Calculated properties

* monoclinic Hg₂Mg₃ZnSSe₅ (Cm): HSE12 (remark: doubtful: it includes the strain energy of another functional's geometry) energy of mixing ΔE_mix (reference states: Hg₂Zn₄SSe₅ and Hg₂Mg₄SSe₅, both in space group Cm) 2.592 meV per atom